r2SCAN on HSE06 geometries run on GaP, Ge(P) defect, charge 0, spin 1/2, about C1 symmetry, nucleus: P with 4 Ga at 2.36 to 2.39 Å, 3.8 Å from the atom with the most spin (remark: sensitive to the k-mesh) finished: spin density integrated over the atom's Voronoi cell = 0.054 electrons
r2SCAN meta-GGA run on Ni3Al [Pm-3m], N trapped at a vacancy of Al, N next to 5 Ni, one Ni atom moved from its own site to a site of Al, including the vacancy's formation, N taken from N2 gas, removed Al referred to the pure element (remark: not checked against measurements; run without spin, though r2SCAN would give the crystal moments) finished: solution energy without ZPE correction = 3.20 eV, solution energy E_sol including zero-point energy = 3.24 eV
DFT (PBEsol) run on hexagonal Co [P6_3/mmc], in tension along [10-10], other stresses relaxed (remark: past the first instability in PBEsol) finished: spacing of the Co-Co neighbours stretched most by the load at 27.5% strain in tension = 2.962 Å, spacing of the Co-Co neighbours stretched most by the load at 30% strain in tension = 3.011 Å
rev-vdW-DF2//r2SCAN+rVV10 run on H-terminated Si0.5Ge0.5(100)-(2×1) with one H per dimer atom, etch step (*Ge)(*Si)Ge(OH)2 + H2O(g) → (*Si)Ge(OH)3 + *GeH (H2O breaking the Ge-Ge back bond; once the site has reacted with 1 H2O), at the Ge that starts bonded to O at 1.79, O at 1.80, Si at 2.40 and Ge at 2.44 Å, whose 2.44 Å bond breaks, 1.22 nm² cell (remark: not checked against measurements; one random arrangement of the alloy) finished: E_ads of the reactant (negative if bound) = -0.48 eV, energy of reaction (infinitely separated reactants to product) = 0.35 eV
r2SCAN meta-GGA run on 4H-SiC [P63mc], N on C's site next to O on C's site, on the hexagonal site of C and the quasi-cubic site of C, net spin 0 μB at charge +1 and 1 μB at charge 0, in a metastable form at charge +1 (remark: one charge is never the lowest (negative U); such energies were too low in their lab check) finished: E_opt (vertical), electron photoionization to the conduction band from charge 0 = 1.06 eV, vertical emission energy for radiative capture of a hole by the defect in charge state 0 = 1.55 eV
BEEF-vdW on rev-vdW-DF2 geometries run on pristine (10-10) face of AlN, ordered monolayer of the phosphonic acid C10H6F17O3P (R-PO(OH)2 → RPO3H* + H*, R = 1H,1H,2H,2H-perfluorodecyl, H* on a surface anion), 2.16 molecules per nm², 1 per cell (remark: this kind of calculation missed its lab check; such changes were mostly too negative; protons moved, so the layer isn't quite the equation's product) finished: Φ_coated − Φ_uncoated (step in E_vac at zero band bending) = 1.50 eV
B3LYP-D4/C-PCM with 12 explicit outer waters run on aqueous [V(C6H5O7)(H2O)3] complex, octahedral, triplet, ligand bound by 1 alcohol O and 2 carboxyl O, protonated at carboxyl O; ligand, in any protonation state: citrate finished: mean bond length from V to the ligand's alcohol O = 1.893 Å, mean length of the V–O bonds to the ligand's carboxyl donors = 2.010 Å, mean V–O(water) bond distance = 2.081 Å, count of donated hydrogen bonds to outer-sphere water = 6, hydrogen-bond number NHB (donor: outer waters, acceptor: solute) = 7
harmonic transition-state theory on RPBE//rev-vdW-DF2 run on decomposition of adsorbed BH2N(C(CH3)(NCH3))(CH3) to adsorbed N,N'-dimethylacetamidinate and adsorbed BH2 over Ni(111), Me-amd: N,N'-dimethylacetamidinate (remark: a lower, chelated state may have been missed) finished: log10 of the rate constant of the forward reaction in s⁻¹ at 200 °C = 5.1, log10 of the rate constant of the forward reaction in s⁻¹ at 300 °C = 6.6, log10 of the rate constant of the forward reaction in s⁻¹ at 400 °C = 7.6
BEEF-vdW on rescaled rev-vdW-DF2 geometries run on subsurface interstitial O under the Ru(10-10) surface, the most weakly bound atom of an adsorbed layer of 4.3 O atoms/nm² (3 per cell), with the others left on the surface, most stable site 2.15 to 4.3 Å deep (remark: the same calculation in rev-vdW-DF2 missed its lab check on pure metals) finished: ΔE relative to on-surface O = 3.78 eV
ωB97X-D3(BJ) run on gaseous Ga(CH3)2(NH2) finished: permanent dipole moment = 0.17 D
r2SCAN meta-GGA run on N_O near the SiO2/GaN heterointerface on the polar faces, 1.3 Å into the amorphous SiO2 from interface 1, the Ga face, (0001), of GaN against SiO2, at a site bonded to 1 Ga + 1 Si (remark: one site in one model; includes a wider rearrangement of the stack; the same calculation in HSE06 missed its lab check) finished: effective U for charge state +1 = 0.31 eV
r2SCAN meta-GGA run on β-Ga2O3 [C2/m], S(O)–V(O), on the O site with 3 Ga neighbours at a mean 1.91 Å and the O site with 3 Ga neighbours at a mean 1.91 Å, net spin 1 μB at charge +1 and 0 μB at charge 0, in a metastable form at charge 0 (remark: one charge is never the lowest (negative U); the host also self-traps holes; such energies were too low in their lab check) finished: vertical emission energy for radiative capture of a hole by the defect in charge state 0 = 0.64 eV
HSE06-D3(BJ)//r2SCAN+rVV10 run on clean GaN (10-10), neutral Sb atom on N's site, 1.32 nm² cell (remark: r2SCAN+rVV10 missed its lab check) finished: segregation energy from the sixth atomic layer to the top atomic layer, negative if favourable = -5.22 eV, layer-6-to-layer-4 segregation energy, negative values favour segregation = -0.18 eV
r2SCAN on HSE06 geometries run on GaN, As(N)–Mn(Ga), charge +1, spin 3/2, about Cs symmetry, nucleus: Ga with 4 N at 1.92 to 1.98 Å, 2.88 Å from the atom with the most spin finished: e²qQ/h for ⁶⁹Ga = 16.0 MHz, spin density integrated over the atom's Voronoi cell = 0.004 electrons
r2SCAN on HSE06 geometries run on GaAs, Ga(As)–Si(As), charge 0, spin 1/2, about C1 symmetry, nucleus: As with 4 Ga at 2.46 to 2.48 Å, 3.82 Å from the atom with the most spin (remark: sensitive to the k-mesh) finished: arsenic-75 quadrupolar coupling constant CQ = 24.9 MHz, spin density integrated over the atom's Voronoi cell = 0.036 electrons
r2SCAN meta-GGA run on substitutional hydrogen on an oxygen site, H_O, in amorphous indium tungsten zinc oxide (In:W:Zn = 3:1:2), mean over sites (remark: a learned potential made the glass; not checked against measurements; leaves out levels buried in the valence band, so may be too shallow) finished: occupied defect-state KS energy minus CBM energy, charge -1 = -0.93 eV